Simulation summary

formula	system	method	ECN(Nb)	mean bond distance of Nb to its bonded neighbours [Å]	ECN(Zr)	mean bond distance of Zr to its bonded neighbours [Å]	ECN(Ca)	mean bond distance of Ca to its bonded neighbours [Å]
polar orthorhombic (Pca21) ZrO2 with Ca on 6.25% of the cation sites and Nb on 12.5% of the cation sites	stress-free, one quasi-random Zr26Nb4Ca2O64 cell	r2SCAN+rVV10	6.3	2.037	6.6	2.141	6.8	2.301